Task: estimate the r2SCAN+DMFT at 600 K with U = 7.6 eV and a fixed double counting result for FeGa3V12 (Pmmm) (u: 7.6, double counting: fixed, bands: r2scan, kelvin: 600).
Answer: magnetic-ion contribution to the states at the poorer edge of the DMFT gap (0 if there is no gap or a wide band sets it) 0.00 %

Task: estimate the r2SCAN result for the (103) surface of AgAu7Al2 (I4/mmm).
Answer: work function φ 4.8 eV